First-principles data

compound  symmetry  functional  result
HfNb3C2N2  Pmmm, orthorhombic  PBEsol  bulk modulus K 299 GPa
AlNiP  P4/nmm, tetragonal  LDA  D(E) averaged from about 0.2 eV below to about 0.2 eV above EF 0.141 states/eV per atom
titanite-type CaSi2O5  C2/c  PBEsol  low-frequency dielectric constant 10.2
BaMgAuGa2  Imm2, orthorhombic  HSE06  E_form -0.52 eV atom⁻¹